With HSE06 hybrid DFT, we obtain for LiZn2GaO4 (space group I-42m, no. 121) a formation energy of -1.81 eV/atom.
With r2SCAN+rVV10, we obtain for Al8C3N4 (space group R-3m, no. 166) a formation energy of -0.88 eV/atom.
With r2SCAN meta-GGA, we obtain for LiCuS4 (space group P2_1/c, no. 14) a formation energy of -0.41 eV/atom.
With r2SCAN+rVV10, we obtain for KAgF4 (space group I4/mcm, no. 140) a formation energy of -1.95 eV/atom.